GGA-PBEsol predicts that the (10-10) facet of hexagonal Ir-Al compound IrAl2 (space group P-62m, No. 189) (12.3 Å film) has a surface energy of 2.03 J/m2.
r2SCAN+rVV10 predicts that the (001) surface of Hf4S (space group P2/c) (11.4 Å film) (remark: doubtful: it includes the strain energy of another functional's geometry) has a surface energy of 2.37 J/m2.
r2SCAN meta-GGA predicts that the (110) surface of SrCaAg (space group C2/m) (12.1 Å film) has a surface energy of 0.62 J/m2.
DFT-LDA gives the (10-10) surface of Ti3ZnN (space group P63/mmc) (19.6 Å film) (remark: doubtful: it includes the strain energy of another functional's geometry) a surface energy of 2.27 J/m2.
GGA-PBEsol predicts that the (110) facet of monoclinic palladium gold tin antimonide PdAu2Sn2Sb2 (space group C2/m, No. 12) (11.9 Å film) has a surface energy of 0.74 J/m2.
EAM (force field) predicts that the (110) facet of tetragonal Cu-Al compound Cu5Al4 (space group I4/mmm, No. 139) (5.6 Å film) has a surface energy of 1.25 J/m2.
r2SCAN meta-GGA predicts that the (010) surface of Mg2ZrO4 (space group C2/m) (8.3 Å film) has a surface energy of 1.59 J/m2.
r2SCAN+rVV10 gives the (110) surface of Sc2FePt (space group P4/mmm) (4.5 Å film) a surface energy of 1.90 J/m2.